DFT-r2SCAN run on Zr2AuN [Cmcm], (150) surface finished: E_surf = 1.65 J/m2
DFT-r2SCAN run on RhS14V7 [No. 147] (remark: the magnetic order is undecided) finished: largest atomic magnetic moment = 1.32 Bohr magnetons, μ_0M_s = 0.20 T, E(lowest non-FM order) − E(FM) = -11 meV per magnetic atom
DFT-r2SCAN run on Cu3O8Ti3 [No. 212] (remark: the magnetic order is undecided) finished: largest atomic magnetic moment = 0.48 Bohr magnetons, μ_0M_s = 0.00 T
DFT-r2SCAN run on NbNi6Al [P63/mmc] finished: rigidity modulus = 103 GPa
r2SCAN+rVV10 run on Ga2KS4Tl [No. 15] finished: rigidity modulus = 15 GPa, modulus of elasticity = 39 GPa
DFT-r2SCAN run on AlLa2O6Sc [No. 14] finished: heat of formation = -3.72 eV atom⁻¹
r2SCAN+rVV10 run on Hf4Lu2S12Sr [No. 162] finished: rigidity modulus = 25 GPa, modulus of elasticity = 62 GPa
r2SCAN+rVV10 run on K2H(CN) [No. 160], (10-14) surface finished: E_surf = 0.19 J/m2